DFT results

hexagonal iron germanide, AFM stacking of FM (0001) layers by r²SCAN (remark: doubtful: it includes the strain energy of another functional's geometry) => relative energy vs. the run started from ferromagnetic order -6.39 meV per Fe atom
antiperovskite Fe3GaC, spin-restricted by PBEsol => relative energy vs. the run started from ferromagnetic order 45.17 meV per Fe atom
tetragonal RbFe2Bi2 (space group I4/mmm), spin-restricted by PW91 (remark: doubtful: it includes the strain energy of another functional's geometry) => relative energy vs. the run started from ferromagnetic order 478.4 meV per Fe atom
tetragonal Sr2Fe2OS2F2 (space group I4/mmm), AFM stacking of FM (101) layers by PBEsol (remark: doubtful: it includes the strain energy of another functional's geometry) => relative energy vs. the run started from ferromagnetic order 42.66 meV per Fe atom
orthorhombic FePd2Pt (space group Fmmm), spin-restricted by LDA (remark: doubtful: it includes the strain energy of another functional's geometry) => relative energy vs. the run started from ferromagnetic order 571.2 meV per Fe atom
L12 PdFe3, spin-restricted by r2SCAN+rVV10 (remark: doubtful: it includes the strain energy of another functional's geometry) => relative energy vs. the run started from ferromagnetic order 1034 meV per Fe atom
Fe3AsO7 (space group R3m), spins alternating (0001) planes by PBE+U (remark: doubtful: it includes the strain energy of another functional's geometry) => relative energy vs. the run started from ferromagnetic order -146.2 meV per Fe atom
cubic lead iron tantalate (Pb2FeTaO6) (space group Fm-3m), spin-restricted by vdW-DF (remark: doubtful: it includes the strain energy of another functional's geometry) => relative energy vs. the run started from ferromagnetic order 901.8 meV per Fe atom
LuFe6Ge3Si3 (space group P-6m2), no spin by AM05 (remark: doubtful: it includes the strain energy of another functional's geometry) => relative energy vs. the run started from ferromagnetic order 111.0 meV per Fe atom
D019 Fe3Sn (space group P6_3/mmc), AFM stacking of FM (0001) layers by MS2 (remark: doubtful: it includes the strain energy of another functional's geometry) => relative energy vs. the run started from ferromagnetic order 167.8 meV per Fe atom
orthorhombic ZrAlFe4 (space group Pmma), spin-restricted by PW91 (remark: doubtful: it includes the strain energy of another functional's geometry) => relative energy vs. the run started from ferromagnetic order 187.3 meV per Fe atom
cubic perovskite SrFeO3 (space group Pm-3m), no spin by revTPSS (remark: doubtful: it includes the strain energy of another functional's geometry) => relative energy vs. the run started from ferromagnetic order 1117 meV per Fe atom
rhombohedral TlFeO3 (space group R-3c), AFM stacking of FM (0001) layers by LAK (remark: doubtful: it includes the strain energy of another functional's geometry) => relative energy vs. the run started from ferromagnetic order -453.2 meV per Fe atom
orthorhombic Pb2FeNbO6 (space group Pmm2), spin-restricted by RPBE (remark: doubtful: it includes the strain energy of another functional's geometry) => relative energy vs. the run started from ferromagnetic order 1219 meV per Fe atom
FeB2N3 (space group R32), no spin by PBEsol => relative energy vs. the run started from ferromagnetic order 45.58 meV per Fe atom
rhombohedral iron platinum (FePt) (space group R-3m), AFM stacking of FM (0001) layers by PBE (remark: doubtful: it includes the strain energy of another functional's geometry) => relative energy vs. the run started from ferromagnetic order 22.63 meV per Fe atom
β-iron monoboride (space group Pnma), spin-restricted by PBE (remark: doubtful: it includes the strain energy of another functional's geometry) => relative energy vs. the run started from ferromagnetic order 117.7 meV per Fe atom
hexagonal Fe6GaSn (space group P-6m2), AFM stacking of FM (0001) layers by r²SCAN (remark: doubtful: it includes the strain energy of another functional's geometry) => relative energy vs. the run started from ferromagnetic order 279.6 meV per Fe atom
Sr2FeO3Cl (space group P4/nmm), no spin by PBE (remark: doubtful: it includes the strain energy of another functional's geometry) => relative energy vs. the run started from ferromagnetic order 1165 meV per Fe atom
orthorhombic lithium iron phosphate (LiFePO4) (space group Fdd2), spin-restricted by LAK (remark: doubtful: it includes the strain energy of another functional's geometry) => relative energy vs. the run started from ferromagnetic order 2275 meV per Fe atom
monoclinic NaFeSn2O6 (space group C2/c), spin-restricted by PW91+U (remark: doubtful: it includes the strain energy of another functional's geometry) => relative energy vs. the run started from ferromagnetic order 2429 meV per Fe atom
orthorhombic sodium iron trifluoride (NaFeF3) (space group Cmcm), AFM stacking of FM (110) layers by PW91 (remark: doubtful: it includes the strain energy of another functional's geometry) => relative energy vs. the run started from ferromagnetic order 24.95 meV per Fe atom
tetragonal Fe2PtPd (space group P4/mmm), AFM stacking of FM (001) layers by PBE (remark: doubtful: it includes the strain energy of another functional's geometry) => relative energy vs. the run started from ferromagnetic order 45.28 meV per Fe atom
ZrFe4Al8 (space group I4/mmm), spins alternating (110) planes by LAK (remark: doubtful: it includes the strain energy of another functional's geometry) => relative energy vs. the run started from ferromagnetic order 10.80 meV per Fe atom
hexagonal Fe6GaAs (space group P-6m2), spin-restricted by SCAN (remark: doubtful: it includes the strain energy of another functional's geometry) => relative energy vs. the run started from ferromagnetic order 798.1 meV per Fe atom
cubic YHfFe4 (space group F-43m), spin-restricted by LDA (remark: doubtful: it includes the strain energy of another functional's geometry) => relative energy vs. the run started from ferromagnetic order 44.63 meV per Fe atom
hexagonal FeNbAs2Cl2 (space group P-6m2), AFM stacking of FM (10-10) layers by r²SCAN (remark: doubtful: it includes the strain energy of another functional's geometry) => relative energy vs. the run started from ferromagnetic order -200.1 meV per Fe atom
L12 Fe3Al (space group Pm-3m), no spin by r2SCAN+rVV10 (remark: doubtful: it includes the strain energy of another functional's geometry) => relative energy vs. the run started from ferromagnetic order 970.2 meV per Fe atom
C15 LuFe2 (space group Fd-3m), no spin by LDA (VWN) (remark: doubtful: it includes the strain energy of another functional's geometry) => relative energy vs. the run started from ferromagnetic order 72.17 meV per Fe atom
tetragonal FeYAsS (space group P4/nmm), AFM stacking of FM (100) layers by WC (remark: doubtful: it includes the strain energy of another functional's geometry) => relative energy vs. the run started from ferromagnetic order -23.45 meV per Fe atom
tetragonal SrLaFe2O6 (space group P4/mmm), spin-restricted by PBEsol (remark: doubtful) => relative energy vs. the run started from ferromagnetic order 742.3 meV per Fe atom
rhombohedral bismuth ferrite (BiFeO3) (space group R3c), spin-restricted by PBE (remark: doubtful: it includes the strain energy of another functional's geometry) => relative energy vs. the run started from ferromagnetic order 425.5 meV per Fe atom